| compound | space group | system | measured | theory | remark | result |
|---|---|---|---|---|---|---|
| TeI | - | 2D slab, biaxial strain ε∥ = +1.5% | - | PET-MAD-S 1.6 (machine-learned potential) | - | energy relative to the unstrained cell 1.243 meV/atom; mean in-plane stress, positive in tension 0.245 N/m |
| Ba₂TiPbO₆ | Amm2, #38 | -1.5% [100] uniaxial strain | - | HSE06 hybrid DFT | - | calculated smallest direct gap 2.784 eV |
| BaYO3 | Imma | - | - | DFT (PBE) | - | density of states within about 0.2 eV of the Fermi level 1.386 states/eV per atom |
| ordered InP₀.₇₅Sb₀.₂₅ | Amm2, #38 | - | - | DFT (PBE) | - | bulk modulus 51 GPa |
| ordered In₀.₅Ga₀.₅N | P3m1, #156 | under biaxial strain of +3% in the (112̄0) plane | - | r2SCAN meta-GGA | - | energy relative to the unstrained cell 22.40 meV/atom; mean in-plane stress, positive in tension 8.886 GPa |
| NbW | Cmmm, #65 | under 12 GPa pressure | - | DFT (PBE) | - | longest distance from Nb to its first shell of neighbours 2.768 Å; change in volume -4.537 % |
| CrSeO₆ | Pmma, #51 | - | - | DFT (PBE) | - | volume 15.8 Å³ per atom |
| ordered Ta₁.₅Nb₀.₅VN₃ | P321, #150 | under biaxial strain of +1.6% in the (0001) plane | - | DFT (PBE) | - | density of states within about 0.4 eV of the Fermi level 0.233 states/eV per atom; energy relative to the unstrained cell 10.52 meV/atom; mean in-plane stress, positive in tension 9.867 GPa |
| MgZnW2O8 | P2 | - | - | HSE06@PBE | - | calculated smallest direct gap 5.017 eV |
| anatase-type SnO₂ | I4₁/amd, #141 | - | SnO2 (P42/mnm): static permittivity 9 (ceramic) | DFT (PBE) | - | static dielectric constant 10.0 |
| Cu3In2AlO6 | C2/m | at 12 GPa | - | AM05 | doubtful | hole mass (harmonic mean over directions) 2.075 m_e |
| MgTi₄O₈ | R3̄m, #166 | under biaxial strain of +1.6% in the (0001) plane | - | r2SCAN meta-GGA | - | lattice constant a 6.082 Å; lattice constant c 13.97 Å; density 3.825 g/cm³; mean distance to the nearest neighbour 2.015 Å; shortest distance from Mg to its first shell of neighbours 2.168 Å; longest distance from Mg to its first shell of neighbours 2.168 Å |
| ordered In₀.₅Sc₀.₂₅Al₀.₂₅N | Cm, #8 | +1% [100] uniaxial strain | - | r²SCAN+rVV10 | - | volume 13.9 Å³ per atom |
| rock-salt YN | Fm-3m | - | - | SevenNet-l3i5 (machine-learned potential) | - | shear modulus (Hill average) 106.0 GPa; Young's modulus (Hill average) 258.9 GPa; elastic constant C11 285.4 GPa; elastic constant C12 90.14 GPa; elastic constant C44 111.9 GPa; Poisson's ratio (Hill average) 0.222 |
| ordered MgS₀.₂₅Se₀.₂₅Te₀.₅ | P3m1, #156 | - | - | MACE-MPA-0 (machine-learned potential) | - | shear modulus (Hill average) 15.04 GPa; Young's modulus (Hill average) 40.60 GPa; elastic constant C11 66.20 GPa; elastic constant C12 36.49 GPa; elastic constant C13 31.38 GPa; elastic constant C33 74.10 GPa |
| TiSn2S2Se4 | P3m1 | - | - | PBE+D3(BJ) | - | volume 23.0 Å³ per atom |